Computed values

ZrO2 (space group P42/nmc), interstitial Na; DD-RSH-CAM (remark: a lower state may be missing; this method missed its lab check); transition level above valence band (+1/0) 6.10 eV; transition level below conduction band (+1/0) 0.56 eV
amorphous In-Ga-Zn oxide (In:Ga:Zn = 4:2:3), defect-free; r²SCAN (remark: such values missed their lab check; a learned potential made the glass); mean size of the quadrupole coupling C_Q of ¹⁷O (mean over 6 quenched samples) 3.44 MHz; mean size of the quadrupole coupling C_Q of ¹⁷O (lowest of 6 quenched samples) 3.32 MHz; mean size of the quadrupole coupling C_Q of ¹⁷O (highest of 6 quenched samples) 3.61 MHz; scatter (1σ) of the mean size of the quadrupole coupling C_Q of ¹⁷O (over 6 quenched samples) 0.12 MHz; mean size of the quadrupole coupling C_Q of ⁶⁷Zn (mean over 6 quenched samples) 21.5 MHz; mean size of the quadrupole coupling C_Q of ⁶⁷Zn (lowest of 6 quenched samples) 19.5 MHz
Sn_3/α-cristobalite SiO₂(101) with 4.9 single Si–OH groups per nm², energetically best mounded or standing shape; r2SCAN+rVV10 (remark: may include a change of the surface itself); shortest Sn-Sn distance within the cluster 2.66 Å; shortest distance to a surface H atom 2.84 Å; net Bader charge on the cluster 0.10 e; net Hirshfeld spin moment on the cluster 0.1 μB; adhesion energy against the free cluster frozen in this shape (positive if bound) 0.55 eV
4H-SiC, Ge_C, 4H, C(h) site, charge state +2, 2 unpaired electrons, free-carrier scattering neglected, defect concentration 1×10²⁰ cm⁻³, directionally averaged; PBEsol (partly with r2SCAN force constants) + T-matrix and Boltzmann transport (remark: the same calculation in r2SCAN missed its lab check on dopants that give free carriers; the defect's scattering is probably a little low; leaves out scattering by the defect's spin or reorientation; rough, as its electronic state depends on the k-points; the force constants are rough; sensitive to a small gap between the defect's levels); reduction of the lattice thermal conductivity at 300 K 79 %; added thermal resistivity at 300 K 8.8 m K/kW
gaseous ZnEt(SiMe3), name: ethyl(trimethylsilyl)zinc; ωB97M-V//ωB97X-D3(BJ) (remark: the ion is at best metastable); Zn 4s share of the extra electron's orbital in the relaxed anion 25 %; Si 3p share of the extra electron's orbital in the relaxed anion 11 %; C 2p share of the extra electron's orbital in the relaxed anion 7 %; Si 3s share of the extra electron's orbital in the relaxed anion 5 %; C 2s share of the extra electron's orbital in the relaxed anion 4 %; share of the extra electron's orbital in the relaxed anion that lies outside the free atoms' occupied shells 46 %
NiSi(010) (clean surface, Pnma indexing, b = shortest axis), C atom (bonded to 3 H and Al, and to Ni of the surface; C-Al 2.14 Å, C-surface Ni 2.15 Å) of intact adsorbed AlMe3, adsorption density 0.89 nm⁻²; RPBE ΔSCF on r2SCAN+rVV10 geometries (remark: not checked against measurements; the thin slab distorts; the surface is metastable, as it has a lower form; at best metastable, as a reacted form is lower); core-level C 1s binding-energy shift (relative to C bonded to 3 H and Al in gaseous AlMe3, after adding the adsorbate-free surface's work function) -1.10 eV
non-crystalline In–Ga–Zn oxide with [In]:[Ga]:[Zn] = 3:1:2, O atom (bonded to 3 In and 1 Zn; 3.18 Å from the defect) at interstitial H (charge -1; as H on metal; nearest metals In at 1.8 Å, In at 2.0 Å, In at 2.8 Å, In at 3.0 Å and In at 3.4 Å); r²SCAN (remark: such values missed their lab check; a learned potential made the glass; usually not the lowest form at this charge; includes a lasting rearrangement of the glass); quadrupole coupling C_Q of ¹⁷O -3.50 MHz; field-gradient asymmetry η 0.85
oxygen vacancy (V_O) close to the interface between amorphous Al₂O₃ and amorphous In₃GaZn₂O₈, 2.4 Å into the amorphous In3GaZn2O8 from interface 2, total charge +2, reaction: H in the O vacancy + H on a nearby anion → the vacancy + H2; r²SCAN (remark: one path at one site in one model; only H's modes are counted; not checked against measurements); zero-point correction to the forward barrier (with hydrogen) -0.133 eV; zero-point correction to the forward barrier (with deuterium) -0.094 eV; zero-point correction to the reverse barrier (with hydrogen) -0.035 eV; zero-point correction to the reverse barrier (with deuterium) -0.025 eV; zero-point correction to the reaction energy (with hydrogen) -0.098 eV; zero-point correction to the reaction energy (with deuterium) -0.069 eV
clean TiN (100) facet, bis(ethylcyclopentadienyl)ruthenium adsorbed, 1.16 nm² supercell; optB88-vdW//r2SCAN+rVV10 (remark: not checked against measurements; its electronic state is in doubt); molecular adsorption energy (negative if bound) -1.10 eV
one Ag atom filling a single Nb vacancy 3.3 Å beneath the Si-terminated (10-12) facet of NbSi₂; BEEF-vdW on rescaled rev-vdW-DF2 geometries (remark: the same calculation in rev-vdW-DF2 missed its lab check on pure metals); substitution energy (Ag taken from solid Ag, Nb returned to solid Nb) 3.39 eV; segregation energy (from the like site 4.1 Å deep, negative if this site is favored) -0.35 eV
(CH₃)₂NNH₂(a) → CH₃N(CH₂)NH₂(a) + H(a) on the Ir(111) facet; optB88-vdW//rev-vdW-DF2 (remark: the same calculation in rev-vdW-DF2 missed its lab check); activation barrier from the adsorbed reactant 0.80 eV; energy of the transition state relative to the gas-phase reactant -1.03 eV
cubic Ta (space group Im-3m), tensile loading in the [211] direction, uniaxial stress state; r²SCAN; true tensile stress (at 12.5% tensile strain) 13.9 GPa; true tensile stress (at 15% tensile strain) 15.0 GPa; true tensile stress (at 16.2% tensile strain) 15.1 GPa